First-principles data

DFT-r2SCAN predicts that Pd8Sn2As [P4/mmm] has an electronic density of states N(E$_{F}$) with SO coupling of 0.41 per eV per atom.
DFT-r2SCAN predicts that ReAm$_{2}$O$_{5}$ [I4/m] has a calculated smallest direct gap of 0.73 eV and a calculated SOC-corrected band gap of 0.31 eV.
r2SCAN+SOC predicts that Ba$_{2}$Nb$_{6}$O$_{21}$Te$_{2}$ [C2/m] has a valence-band spin splitting of 0.00 meV, a valence-band spin-splitting constant of 0.00 eV Å, a conduction-band spin splitting of 0.00 meV and a spin-splitting parameter α of the conduction band of 0.00 eV Å.
r2SCAN+rVV10 gives N$_{2}$TeS$_{2}$ [C2/m] a N 2p electron count per atom (filled states) of 3.0, a centre of gravity of the occupied N 2p states with respect to the top of the valence band of -5.90 eV, a Te 5s electron count per atom (filled states) of 2.0, a centre of gravity of the occupied Te 5s states with respect to the top of the valence band of -11.08 eV, a Te 5p electron count per atom (filled states) of 2.6 and a centre of gravity of the occupied Te 5p states with respect to the top of the valence band of -4.55 eV.
r2SCAN+U predicts that NiAgYF$_{6}$ [P$\bar{3}$1c] has a bandgap pressure coefficient α$_{P}$ of -51.2 meV/GPa, a calculated band-gap deformation potential dE_g/d ln V of 1.92 eV, a calculated V(∂E$_{g}$^dir/∂V) of 1.92 eV, a fractional change in magnetic moment per fractional change in volume of 0.01 and a bulk modulus under hydrostatic loading of 37.4 GPa.
DFT-r2SCAN gives SnTiFe$_{2}$ [P4/mmm] a perceptual lightness L* of 78, an a* (CIELAB colour) of 2, a CIELAB yellow-blue coordinate b* of 8 and a chroma C* of 8.
DFT-r2SCAN gives ScMgPd4In2 [R-3m] an average atomic basin volume of scandium from Bader analysis of 10.3 Å^3, an average atomic basin volume of magnesium from Bader analysis of 5.7 Å^3, an average atomic basin volume of palladium from Bader analysis of 21.3 Å^3 and an average atomic basin volume of indium from Bader analysis of 17.6 Å^3.
r2SCAN+rVV10 predicts that GaPb$_{2}$LiBr$_{6}$ [R3] has a volume per atom of 32.0 Å3/atom.
DFT-r2SCAN gives NiPtCuIn [F-43m] (remark: elastically unstable) a stiffness coefficient c$_{11}$ of 130 GPa, a stiffness coefficient c$_{12}$ of 193 GPa and a stiffness coefficient c$_{44}$ of 70.5 GPa.
DFT-HSE06 predicts that K5(CN2)3 [Im-3m] has a calculated spin-resolved band gap (one channel) of 4.88 eV.
DFT-r2SCAN predicts that Fe$_{8}$Ta$_{3}$Ti [R3m] has a bulk resistivity times mean free path along the axis where the product is largest of 17.1 ×10⁻¹⁶ Ω m² and a degree of transport spin polarisation of -15 %.
DFT-r2SCAN predicts that Heusler GaVRu$_{2}$ has a stiffness coefficient c$_{11}$ of 435 GPa, a stiffness coefficient c$_{12}$ of 174 GPa and a stiffness coefficient c$_{44}$ of 132 GPa.